DFT results

triclinic C6H6NO8PrS in P-1 was studied in r2SCAN+rVV10, where its bulk-to-shear modulus ratio equals 2.13, its P-wave velocity VP equals 5.02 km s⁻¹, its shear wave velocity equals 2.70 km s⁻¹, its Debye velocity equals 3.01 km s⁻¹, its Debye temperature (ΘD) equals 411 K and its minimum phonon thermal conductivity equals 1.2 W/m-K. monoclinic CuBiO3 in P21/c was studied in r²SCAN, where its computed min. direct gap (incl. SOC) equals 0.96 eV. orthorhombic TcLiNaO4 in Cmcm was studied in r²SCAN, where its spacing between the uppermost valence band and the next one of like spin equals 2.81 eV. monoclinic C2H4LiO5P in P21/c was studied in r2SCAN+rVV10, where its volume equals 9.4 Å³/atom.